Crystal, Case, Theory, Remark, BE(Al 2p3/2) relative to E_vac of the surface prior to adsorption (single-line experimental calibration) [eV]
"bare, unpassivated amorphous Al2O3", "surface Al atom (bonded to 5 O, and to F of the adsorbate; 0.9 Å below the adsorbate-free surface's top heavy atom) beside reacted WF6 (split into F5W (on Al and O) and F (on Al)), coverage 0.90 × 10¹⁴ cm⁻²", PBEsol ΔSCF on r2SCAN+rVV10 geometries, "its lab check passed, but had no case like this; one small patch, and a learned potential made the glass; its calibration, in a metal, may not carry over; other products may be lower", 80.54